Computed values

Compound, Case, Theory, Remark, "E_pass with H₂ and F₂ molecules, E_F at midgap of Si, negative means exothermic [eV]", Passivation reaction energy (negative if exothermic) from HF (Fermi level at mid-gap of Si) [eV]
O vacancy with added H and F near the interface of HfO2/SiO2 on Si(001), "a-SiO₂ region, 0.1 Å from interface 1 (top face of Si(001) facing SiO₂)", r2SCAN, one site in one model; not checked against measurements, -4.19, -1.37